Calculated properties

(110) Ti₂MoSb surface (space group #123), 9.6 Å film
functional: optB88-vdW
work function: 4.56 eV

MgC₂ (space group #136), magnesium-site bromine (Br_{Mg}), 1 in 16
functional: r²SCAN+rVV10
remark: doubtful
theoretical widest gap near the Fermi level: 1.063 eV

Mg3ZrIr4 (space group P4/mmm), Pt substituting for Ir, 1 in 16
functional: HSE
density of states within about 0.4 eV of the Fermi level: 0.260 states/eV per atom

(112̄0) InGa₄NAs₄ surface (space group #160), 7.8 Å film
functional: DFT-LDA
ionization energy: 5.20 eV

RhCoAl2 (space group Fm-3m), Fe substituting for Co, 1 in 8
functional: r²SCAN
density of states within about 0.4 eV of the Fermi level: 0.302 states/eV per atom

(111) CuSn₂ surface (space group #225), 7.4 Å film
functional: r²SCAN
surface energy: 0.42 J/m2

CuBSSe (space group I212121)
functional: SOGGA
remark: doubtful
mean electron effective mass: 0.43 m_e

Hf2SnSiO8 (space group Imm2)
functional: r²SCAN
formation energy: -3.03 eV/atom

TiCo4Cu (space group F-43m), Zn substituting for Cu, 1 in 4
functional: MACE-MPA-0 (machine-learned potential)
substitution energy: -0.56 eV

Hf₅TiZr₂O₂ (space group #139)
functional: MACE-MPA-0 (machine-learned potential)
shear modulus (Hill average): 51.09 GPa
Young's modulus (Hill average): 134.7 GPa
highest zone-centre vibration of the computed cell: 400.8 cm⁻¹
energy of mixing from Hf3ZrO and Ti3ZrO in the Pm-3m structure: 10.17 meV/atom
Poisson's ratio (Hill average): 0.318
longitudinal speed of sound in a polycrystal: 4.198 km/s

CsKRhF₆ (space group #156)
functional: OFR2
remark: doubtful: it includes the strain energy of another functional's geometry
formation energy: -2.24 eV/atom

Sn2GeTe2Se2 (space group C2/m)
functional: optPBE-vdW
formation energy: -0.23 eV/atom

(001) FeZn₂ surface (space group #141), 21.8 Å film
functional: HSEsol
remark: doubtful
work function: 4.38 eV

(112̄0) CaZnGe surface (space group #194), 8.5 Å film
functional: GGA-PBEsol
remark: doubtful: the gap is so narrow that the bands may be crossed or inverted
theoretical band gap: 0.02 eV

Ge₂Te₃ (space group #162), 2D sheet, 2 layers
functional: HSE
work function: 5.16 eV

Ru₂CoNi (space group #187), neutral nickel-on-ruthenium antisite (Ni_{Ru}), 36-atom cell
functional: GGA-PBEsol
remark: doubtful
net spin moment of the cell: 7.371 μB